Q: What does r²SCAN+rVV10 shifted to the HSE06 gap give for C9H11AlO2S (P-1)?
A: The refractive index in the long-wavelength limit is 1.71, the ε∞ is 2.94, the refractive index at 589 nm is 1.75, the Δn (long-wavelength limit) is 0.197, the birefringence at 589 nm is 0.217 and the Abbe number is 29.

Task: estimate the r²SCAN+rVV10 shifted to the HSE06 gap result for Mg2RaSb2 (P-3m1).
Answer: theoretical absorption onset relative to the band gap 0.60 eV, direct absorption edge (α = 10 μm⁻¹) 2.13 eV, 589 nm absorption coefficient due to k-conserving transitions 7.8 per μm and ideal PCE at 0.5 μm absorber thickness (direct transitions only) 15.0 %

Task: estimate the r²SCAN with spin–orbit coupling result for Cd2Br3F (C2/m).
Answer: valence-band spin splitting 0.00 meV, VB spin-splitting coefficient α 0.00 eV Å, conduction-band spin splitting 0.00 meV and conduction band spin splitting parameter αc 0.00 eV Å

Q: What does r2SCAN meta-GGA give for Zn6Sm2Ge3 (P-62m)?
A: The principal EFG component Vzz at the Ge site is 3.43 ×10²¹ V/m², the asymmetry parameter of the electric field gradient at Ge is 0.32, the size of the Ge NMR quadrupolar coupling CQ is 16.2 MHz and the highest-frequency Ge NQR line is 2.69 MHz.

Task: estimate the r2SCAN meta-GGA result for Zn3Cu2Ni2 (Cmmm).
Answer: unscreened Drude ħω_p 6.43 eV, lowest of the three principal unscreened plasma energies 5.46 eV, lowest plasmon frequency 12.66 eV, localised surface plasmon Q factor (−ε1/ε2) for 633 nm light 0.59, solar energy absorption of an opaque layer 33 % and visible transmittance T_vis at a film thickness of 10 nm 30 %

Task: estimate the r2SCAN meta-GGA result for Ga2Zn2Ca (I4/mmm).
Answer: shortest Zn–Zn distance 2.44 Å, shortest Zn–Ga bond length 2.57 Å and shortest Ca–Zn bond length 3.17 Å

Task: estimate the HSE06 hybrid DFT result for PaTl8Se6 (R-3).
Answer: theoretical smallest direct gap 1.54 eV

Task: estimate the r2SCAN meta-GGA result for TlPHS3 (C2/m).
Answer: theoretical Eg^dir (with SOC) 2.53 eV

Q: What does HSE06 hybrid DFT give for AuMgRbTe2 (Cmme)?
A: The theoretical energy gap is 2.8 eV.

Task: estimate the r2SCAN meta-GGA result for RbLa9Ir4O24 (I4/m).
Answer: shortest Ir–O bond length 1.90 Å, shortest La–O bond length 2.29 Å and shortest Rb–O bond length 2.72 Å

Q: What does r²SCAN+U give for K2LiCeCl6 (P21/c)?
A: The theoretical energy gap is 2.2 eV.

Q: What does r2SCAN meta-GGA give for Al3Pt4Zr (R-3m)?
A: The CIELAB lightness L* is 80, the CIE 1976 a* coordinate is -2, the CIE 1976 b* coordinate is 10 and the chroma C* is 10.

Q: What does r2SCAN meta-GGA give for Ga4InBa3 (C2/m)?
A: The DOS at EF is 0.52 per eV per atom.

Task: estimate the r²SCAN+U result for CrMn2NaF8 (Cmmm).
Answer: DOS effective mass md* of the conduction band 1.9 m_0, CB effective density of states at 300 K 6.7e+19 cm⁻³, E(next same-spin CB) − E(lowest CB) 0.45 eV, opposite-spin CB edge relative to the overall CB minimum 1.35 eV, effective mass (holes) 3.6 m_0 and density of states effective mass of holes 4.8 m_0

Task: estimate the r2SCAN meta-GGA result for PbYb2 (P6_3/mmc).
Answer: interband part of Im ε(ω) at a photon energy of 0.5 eV 39, interband part of Im ε(ω) at a photon energy of 0.75 eV 30, interband part of Im ε(ω) at a photon energy of 1 eV 25, interband part of Im ε(ω) at a photon energy of 1.25 eV 20, interband part of Im ε(ω) at a photon energy of 1.5 eV 17 and interband part of Im ε(ω) at a photon energy of 2 eV 22

Task: estimate the r2SCAN meta-GGA result for Ni3La4Si (Pmm2) (remark: metallic, and in good metals electrons carry most of the heat).
Answer: B/G 3.57, longitudinal elastic wave velocity (vl) 3.54 km/s, shear wave velocity 1.60 km/s, vm 1.80 km/s, Debye temperature 188 K and minimum phonon thermal conductivity 0.46 W m-1 K-1